Calculated properties

Within SevenNet-l3i5 (machine-learned potential), MnFe3 (Pm-3n) (remark: doubtful: the cell and its end members may not have kept one structure) is found to have a ΔH_mix from the Pm-3n end members Mn and Fe of -7.738 meV/atom.
Mn3Fe5 (R32) was studied in optB88-vdW (remark: doubtful: it includes the strain energy of another functional's geometry), where its ΔH_mix from the Pm-3n end members Mn and Fe equals 297.3 meV/atom.